When Sc3Mg2Ni2 (space group Cmmm) is calculated with r²SCAN, the nearest neighbours (Ni–Ni) is 2.35 Å, the nearest neighbours (Sc–Ni) is 2.63 Å, the nearest neighbours (Mg–Ni) is 2.77 Å and the nearest neighbours (Sc–Mg) is 3.16 Å.
When Ti2CuZn (space group P4/mmm) is calculated with r²SCAN, the nearest neighbours (Ti–Cu) is 2.74 Å and the nearest neighbours (Ti–Zn) is 2.74 Å.
We ran r²SCAN on Zr2Ni3Si4 (space group Cmce) and found that its nearest neighbours (Ni–Si) is 2.27 Å and its nearest neighbours (Zr–Si) is 2.78 Å.
We ran r²SCAN on In₇Mg₃Ni₂ (space group Cmmm) and found that its nearest neighbours (Ni–In) is 2.61 Å, its nearest neighbours (Mg–Ni) is 2.73 Å and its nearest neighbours (Mg–In) is 2.97 Å.
We ran r2SCAN+rVV10 on CsAgPtBr6 (space group P312) and found that its nearest neighbours (Pt–Br) is 2.48 Å, its nearest neighbours (Ag–Br) is 2.83 Å and its nearest neighbours (Cs–Br) is 3.55 Å.
When AsCdCuHO₅ (space group Pnma) is calculated with r2SCAN+U, the nearest neighbours (H–O) is 0.99 Å, the nearest neighbours (As–O) is 1.68 Å, the nearest neighbours (Cu–O) is 1.90 Å and the nearest neighbours (Cd–O) is 2.24 Å.
We ran r²SCAN on Ru2VGe (space group P4/mmm) and found that its nearest neighbours (Ru–Ge) is 2.59 Å and its nearest neighbours (Ru–V) is 2.59 Å.
We ran r2SCAN+rVV10 on BiInSn (space group I4mm) and found that its nearest neighbours (In–Sn) is 3.25 Å and its nearest neighbours (Sn–Bi) is 3.38 Å.